Task: estimate the transition-state theory on rev-vdW-DF2//r2SCAN+rVV10 (no better than guessing on published processes) result for the initial uptake of Hf(NO3)4 after the inhibitor bis(dimethylamino)dimethylsilane (100 Pa; a layer with a one-molecule gap in each cell wherever it stays) on bare W(110) vs. a-SiO2 (4.1 OH/nm²) (precursor supplied at 10 Pa) (remark: this method missed its lab check on sticking probabilities; first steps on ideal surfaces, not a film's selectivity; one patch of a glass that a learned potential made; the slab has a lower form; this approach missed its lab check on selectivity; uptake on SiO2 may be too high; uptake on W(110) may be too high).
Answer: orders of magnitude by which uptake on W(110) is faster than on SiO2 at 150 °C 3.5 and orders of magnitude by which uptake on W(110) is faster than on SiO2 at 250 °C 3.9